DFT results

GaAs (No. 216), H in an interstitial site at the As core of the sessile vacancy-type Frank partial, Burgers vector 1/3⟨111⟩, line along ⟨110⟩, fault plane (111), lowest core structure found, one defect per 16.0 Å of line by HSE06 on r2SCAN geometries (remark: not checked against measurements; includes the potential of a charged line, which depends on the cell) -> ε(+1/-1) − E_VBM,bulk at the core 0.82 eV